Computed values

ωB97X-D3(BJ) predicts that the gas-phase ligand exchange MoO2F2 + AlI3 → MoO2FI + AlFI2 has a R_Mo–F (reacting bond in reactant 1) of 1.84 Å, a Mo–F Mayer bond order in the first reactant (reacting bond) of 0.82, a Hirshfeld partial charge on the Mo atom of the first reactant of 1.10 e, a d(Al–I) of the reacting bond in the second reactant of 2.43 Å, a Mayer bond order (MBO) of the reactive Al–I bond in the second reactant of 1.29 and a Hirshfeld charge at the Al center of the second reactant of 0.35 e.

a mean-field microkinetic model on rev-vdW-DF2 (worse than guessing on published processes) gives the RhF₆/SiH₃CH₃ thermal ALD process for RhSi on Si-terminated RhSi(011) (MnP type, b < a < c setting) (doses: 10 Pa for 2 s then 100 Pa for 10 s, with 5 s purges) (remark: this model missed its lab check; some by-products' volatility is assumed; saturation is unsure, as dense layers rebuild the surface; by-products leave only because the model's crowding weakens their binding; self-limited growth, with solid C favoured; the amount may depend on the film's assumed reach) a net Rh GPC at 300 °C of 7.6 atoms/nm², a net Si GPC at 300 °C of 10 atoms/nm², a net Rh GPC at 400 °C of 9.9 atoms/nm² and a net Si GPC at 400 °C of 13 atoms/nm².